Computed values

cubic Hf5SiN8 in No. 216 / PBE / harmonic average of the effective mass of holes over crystal directions 0.728 m0 / polycrystalline shear modulus in the Voigt-Reuss-Hill approximation 107.1 GPa / modulus of elasticity (Hill average) 277.0 GPa / elastic stiffness constant C11 362.3 GPa / elastic stiffness constant C12 154.4 GPa